DFT results

- BaAuMg2Si (I4mm): r2SCAN meta-GGA ρ 5.576 g/cc, nearest-neighbor distance averaged over all atoms 2.846 Å, unit-cell parameter a 4.581 Å, c-axis lattice parameter 11.67 Å, ⟨d⟩ from the Mg site to its 4 NNs 2.803 Å
- TiCu2Al (Fm-3m), +1.6% biaxial strain in the (001) plane: r2SCAN meta-GGA ρ 6.202 g/cc, nearest-neighbor distance averaged over all atoms 2.600 Å, shortest Ti nearest-neighbour distance 2.600 Å, maximum first-shell Ti–neighbour separation r_max 2.600 Å, strain perpendicular to the (001) plane -2.049 %
- TiSiTa2C4 (No. 10): r2SCAN meta-GGA ρ 9.847 g/cc, nearest-neighbor distance averaged over all atoms 2.131 Å, unit-cell parameter a 5.340 Å, b 3.040 Å, c-axis lattice parameter 5.372 Å, conventional unit-cell parameter β 110.0 deg
- ZnMg2Te3 (No. 193): r2SCAN meta-GGA ρ 4.959 g/cc, nearest-neighbor distance averaged over all atoms 2.699 Å, unit-cell parameter a 7.319 Å, c-axis lattice parameter 7.173 Å, mean radius of the first coordination shell around the tellurium site 2.558 Å
- Cs2SrCaBr6 (Fm-3m): HSE06 hybrid DFT ρ 3.593 g/cc, nearest-neighbor distance averaged over all atoms 3.137 Å, unit-cell parameter a 11.73 Å, ⟨d⟩ from the Ca site to its 6 NNs 2.869 Å
- BiGaS3 (No. 11): HSE06 hybrid DFT ρ 5.117 g/cc, nearest-neighbor distance averaged over all atoms 2.468 Å, unit-cell parameter a 6.016 Å, b 3.762 Å, c-axis lattice parameter 11.02 Å, conventional unit-cell parameter β 102.6 deg
- Ga2Ni2ScLa (No. 164): r2SCAN meta-GGA ρ 6.636 g/cc, nearest-neighbor distance averaged over all atoms 2.654 Å, unit-cell parameter a 4.275 Å, c-axis lattice parameter 6.968 Å, ⟨d⟩ from the Ga site to its 10 NNs 2.829 Å
- TiNaPoTe (No. 166): DFT (PBEsol) ρ 6.311 g/cc, nearest-neighbor distance averaged over all atoms 2.920 Å, unit-cell parameter a 3.988 Å, c-axis lattice parameter 46.71 Å, ⟨d⟩ from the Ti site to its 6 NNs 2.841 Å
- Sn3GeSe8 (No. 5): DFT (PBEsol) ρ 4.964 g/cc, nearest-neighbor distance averaged over all atoms 2.474 Å, unit-cell parameter a 8.268 Å, b 10.37 Å, c-axis lattice parameter 8.281 Å, conventional unit-cell parameter β 90.04 deg
- Pt4RuTa (No. 216): DFT (PBEsol) ρ 18.59 g/cc, nearest-neighbor distance averaged over all atoms 2.702 Å, unit-cell parameter a 7.240 Å, ⟨d⟩ from the Pt site to its 6 NNs 2.560 Å
- BaCaSe2 (No. 166): r2SCAN meta-GGA ρ 4.460 g/cc, nearest-neighbor distance averaged over all atoms 3.097 Å, unit-cell parameter a 4.444 Å, c-axis lattice parameter 21.90 Å, ⟨d⟩ from the Ba site to its 6 NNs 3.262 Å
- Zn3Co4Fe (No. 123): DFT (PBEsol) (remark: doubtful) ρ 9.011 g/cc, c-axis lattice parameter 11.30 Å
- Sn2ZnCa3 (No. 123): r2SCAN meta-GGA ρ 4.360 g/cc, nearest-neighbor distance averaged over all atoms 3.240 Å, unit-cell parameter a 3.683 Å, c-axis lattice parameter 11.88 Å, ⟨d⟩ from the Zn site to its 8 NNs 3.170 Å
- Na2ScAsS4 (P2/m): r2SCAN meta-GGA ρ 3.035 g/cc, nearest-neighbor distance averaged over all atoms 2.658 Å, unit-cell parameter a 6.541 Å, b 3.751 Å, c-axis lattice parameter 6.904 Å, conventional unit-cell parameter β 108.2 deg
- Ir2VTa (No. 119): r2SCAN meta-GGA ρ 17.25 g/cc, nearest-neighbor distance averaged over all atoms 2.703 Å, unit-cell parameter a 3.822 Å, c-axis lattice parameter 8.122 Å, ⟨d⟩ from the V site to its 12 NNs 2.760 Å
- HgNa2SiS3Te (No. 8): HSE06 hybrid DFT ρ 4.024 g/cc, nearest-neighbor distance averaged over all atoms 2.391 Å, unit-cell parameter a 8.083 Å, b 7.890 Å, c-axis lattice parameter 7.035 Å, conventional unit-cell parameter β 113.5 deg
- Sb2ScAlO6 (No. 160): r2SCAN meta-GGA ρ 5.245 g/cc, nearest-neighbor distance averaged over all atoms 1.955 Å, unit-cell parameter a 5.612 Å, c-axis lattice parameter 14.33 Å, average distance d_avg from Al to the 6 nearest atoms 1.952 Å, average distance d_avg from Sc to the 6 nearest atoms 2.125 Å
- V2TaHfC4 (No. 65): r2SCAN meta-GGA ρ 10.09 g/cc, nearest-neighbor distance averaged over all atoms 2.170 Å, unit-cell parameter a 6.205 Å, b 8.722 Å, c-axis lattice parameter 3.099 Å, ⟨d⟩ from the V site to its 6 NNs 2.189 Å
- ZnIrTi4 (No. 123): r2SCAN meta-GGA ρ 7.915 g/cc, nearest-neighbor distance averaged over all atoms 2.714 Å, unit-cell parameter a 3.048 Å, c-axis lattice parameter 10.14 Å, ⟨d⟩ from the Zn site to its 12 NNs 2.846 Å
- Sn2ZrSe6 (No. 12): rVV10 ρ 5.504 g/cc, nearest-neighbor distance averaged over all atoms 2.753 Å, unit-cell parameter a 13.72 Å, b 3.889 Å, c-axis lattice parameter 9.301 Å, conventional unit-cell parameter β 102.8 deg
- HgZn3S3Se (No. 6): HSE06 hybrid DFT ρ 5.366 g/cc, nearest-neighbor distance averaged over all atoms 2.398 Å, unit-cell parameter a 6.512 Å, b 3.938 Å, c-axis lattice parameter 6.902 Å, conventional unit-cell parameter β 90.37 deg
- GaInSc2N4 (No. 12): r2SCAN meta-GGA ρ 6.079 g/cc, nearest-neighbor distance averaged over all atoms 2.206 Å, unit-cell parameter a 10.36 Å, b 3.193 Å, c-axis lattice parameter 5.549 Å, conventional unit-cell parameter β 100.3 deg
- BaYNO (P4/mmm): HSE06 hybrid DFT ρ 5.932 g/cc, nearest-neighbor distance averaged over all atoms 2.556 Å, unit-cell parameter a 3.615 Å, c-axis lattice parameter 5.489 Å, ⟨d⟩ from the Ba site to its 6 NNs 2.619 Å
- La3AsS2 (Immm): r2SCAN meta-GGA ρ 5.706 g/cc, nearest-neighbor distance averaged over all atoms 2.992 Å, unit-cell parameter a 4.249 Å, b 5.999 Å, c-axis lattice parameter 12.69 Å, ⟨d⟩ from the La site to its 6 NNs 2.998 Å
- Pb4GeS4Se (No. 160): HSE06 hybrid DFT ρ 7.106 g/cc, nearest-neighbor distance averaged over all atoms 2.856 Å, unit-cell parameter a 4.159 Å, c-axis lattice parameter 51.88 Å, ⟨d⟩ from the Ge site to its 6 NNs 2.838 Å
- Au3Pd (No. 44): DFT (PBEsol) ρ 17.70 g/cc, nearest-neighbor distance averaged over all atoms 2.824 Å, unit-cell parameter a 2.846 Å, b 18.76 Å, c-axis lattice parameter 4.901 Å, average distance d_avg from Pd to the 12 nearest atoms 2.846 Å
- Mg2ZnIn2Se6 (P1): DFT (PBEsol) ρ 4.632 g/cc, nearest-neighbor distance averaged over all atoms 2.505 Å, unit-cell parameter a 7.119 Å, b 7.126 Å, c-axis lattice parameter 7.808 Å, average distance d_avg from Zn to the 4 nearest atoms 2.458 Å
- HgHfI6 (R-3): DFT (PBEsol) ρ 6.509 g/cc, nearest-neighbor distance averaged over all atoms 2.843 Å, unit-cell parameter a 7.167 Å, c-axis lattice parameter 19.62 Å, ⟨d⟩ from the I site to its 2 NNs 2.916 Å
- PbZnP2 (No. 122): DFT (PBEsol) ρ 5.906 g/cc, nearest-neighbor distance averaged over all atoms 2.425 Å, unit-cell parameter a 5.708 Å, c-axis lattice parameter 11.55 Å, ⟨d⟩ from the Pb site to its 4 NNs 2.612 Å
- AlRuTa (No. 74): r2SCAN meta-GGA ρ 11.26 g/cc, nearest-neighbor distance averaged over all atoms 2.635 Å, unit-cell parameter a 5.073 Å, b 5.161 Å, c-axis lattice parameter 6.959 Å, ⟨d⟩ from the Ru site to its 6 NNs 2.534 Å
- LaGeN2F (No. 63): r2SCAN meta-GGA ρ 5.390 g/cc, nearest-neighbor distance averaged over all atoms 2.031 Å, unit-cell parameter a 3.718 Å, b 11.00 Å, c-axis lattice parameter 7.791 Å, average distance d_avg from Ge to the 2 nearest atoms 1.681 Å
- CrWHf4 (No. 123): r2SCAN meta-GGA ρ 13.39 g/cc, nearest-neighbor distance averaged over all atoms 2.863 Å, unit-cell parameter a 3.373 Å, c-axis lattice parameter 10.35 Å, ⟨d⟩ from the Hf site to its 14 NNs 3.155 Å